Calculated properties

Crystal	Space group	Theory	Result
RbTl2InCl4	P2/m	r2SCAN+rVV10	m*h,b 0.43 m₀; effective mass of holes in the [10−1] direction 0.45 m₀; effective mass of holes in the [101] direction 0.48 m₀
Na6InBr8	Fm-3m	r2SCAN+rVV10	Bader partial charge averaged over Na sites 0.87 e; Bader partial charge averaged over In sites 1.09 e; Bader partial charge averaged over Br sites -0.79 e
Li(H2SeO3)(HSeO3)	Pc	r²SCAN	dE_g/dP 13.4 meV/GPa; calculated band-gap deformation potential dE_g/d ln V -0.39 eV; calculated aV (lowest direct gap) -0.56 eV; hydrostatic bulk modulus 28.9 GPa
CaRhPt	Imma	r²SCAN	C_abs/V of a small sphere in water (400–700 nm) 18 μm²/μm³; C_abs/V of a small sphere in water (700–1350 nm) 3.4 μm²/μm³
BaCaAu4Sn2	R-3m	r²SCAN	C_abs/V of a small sphere in water (400–700 nm) 24 μm²/μm³; C_abs/V of a small sphere in water (700–1350 nm) 3.8 μm²/μm³
La5Zr2S12	C2/m	r2SCAN+rVV10	cell volume per atom 26 A^3/atom
Fe8Co2Rh	C2/m	r²SCAN	EFG Vzz (Co) -1.63 ×10²¹ V/m²; asymmetry parameter η of the Co EFG tensor 0.36; modulus of the cobalt nuclear quadrupole coupling e²Qq/h 16.6 MHz; maximum cobalt nuclear quadrupole resonance (NQR) frequency 3.50 MHz; EFG Vzz (Rh) -0.68 ×10²¹ V/m²; asymmetry parameter η of the Rh EFG tensor 0.03
C12H17NO4	C2/c	r2SCAN+rVV10	number of 2p electrons per nitrogen atom in filled states 2.4; band center ε_2p − E_VBM of occupied N states -5.72 eV
Mg4In2Sn3	P-1	r²SCAN	reflectance (λ = 450 nm) 82 %; reflectance (λ = 550 nm) 82 %; reflectance (λ = 633 nm) 82 %; reflectance (λ = 650 nm) 82 %
VF4	P21/c	r2SCAN+U+rVV10	in-plane conduction-band effective mass 21 m₀; electron effective mass for density of states calculations 23 m₀; Nc at 300 K 2.8e+21 cm^-3; ΔE to next CB (same spin) 0.00 eV; hole eff. mass 11 m₀; in-plane hole effective mass 7.2 m₀
BaCaMg2Ni	P4/mmm	r²SCAN	magnetic moment per atom 0.1 Bohr magnetons per atom
Li2GaAlTe4	I-4	HSE	calculated min. direct gap 2.95 eV; calculated band gap including spin-orbit coupling 2.25 eV; calculated minimum direct band gap with spin-orbit coupling 2.69 eV